Computed values

Formula  Space group  Case  Functional  Remark  Result
VW₂MoSe₅Te₃  Pm  -  PET-MAD-S 1.6 (machine-learned potential)  doubtful: it includes the strain energy of another functional's geometry  energy of formation -0.51 eV per atom
MoTi  Pmmn  neutral antisite Ti on the Mo sublattice (TiMo) (8-fold site), 32-atom supercell, Ti-rich conditions  r2SCAN  -  defect formation energy 0.30 eV
SnCd₄Se₅  C2/m  neutral antisite Sn on the Se sublattice (SnSe) (site 1 of 3), simulation box of 30 atoms  r2SCAN  -  mean outward shift of the defect site's first shell of neighbours 0.024 Å; largest shift of a host atom 0.232 Å
Al₆Cu₃Ni₂Pt  P4mm  Ni-site Ag (AgNi) (site 1 of 2), 1 out of 8  MACE-MPA-0 (machine-learned potential)  -  substitution energy 1.69 eV
AlScY₂N₄  C2/m  Y-site La (LaY), 1 out of 8  rev-vdW-DF2  doubtful: it includes the strain energy of another functional's geometry  substitution energy 2.02 eV
Y5CuGa4  P4/mmm  -  PET-OMAD-S (machine-learned potential)  without LO-TO splitting  top optical phonon 166 cm⁻¹
Sn₂LiNaBr₆  R3  Sn-site Bi (BiSn) (site 1 of 2), 1 out of 6  PBEsol  -  net spin moment of the cell 1 μB; largest spin moment on one atom 0.338 μB
TiSc₂O₅  Cmcm  -  SOGGA  -  volume 12.4 Å³ per atom
Ni₇Si  Fm3̄m  -  LDA  -  density of states within about 0.4 eV of the Fermi level 1.359 states/eV per atom; spin polarisation near the Fermi level -28.13 %; largest spin moment on one atom 0.468 μB
(010) MoTa₂HfC₄ surface  C2/m  6.3-Å-thick slab  rMS-RPBEl  -  density of states within about 0.2 eV of the Fermi level 0.365 states/eV per atom
Fe₃Ge  Fm3̄m  Ge-site Zn (ZnGe), 1 out of 8  PBEsol  -  substitution energy 0.88 eV
Sn₂ZrS₂Se₄  P3m1  Sn-site Pb (PbSn) (next to 3 S and 3 Se), 1 out of 8  rev-vdW-DF2  -  substitution energy 1.13 eV